## clean Ru(0001), tricarbonyl(1,3-cyclohexadiene)ruthenium adsorbed on a full inhibitor layer of pyridine (bound by pyridine → pyridine*; 2.5 per nm²), surface cell area 1.57 nm²
r²SCAN+rVV10 results
remark: it binds more strongly between the inhibitors
shortest H(molecule)–H(inhibitor) distance: 2.04 Å
z(Ru, precursor) − z(top heavy atom, undisturbed layer): 3.4 Å
q_Bader of the adsorbed molecule: -0.02 e